Simulation summary

Compound, Space group, System, Functional, Remark, Result
NbRh3, Pm-3m, "(311) surface, 5.8 Å film", r2SCAN, -, surface energy per unit area 2.9 J/m^2
tetragonal MgPtIn4, I4/mcm, -, vdW-DF2, doubtful: it includes the strain energy of another functional's geometry, enthalpy of formation -0.1 eV atom⁻¹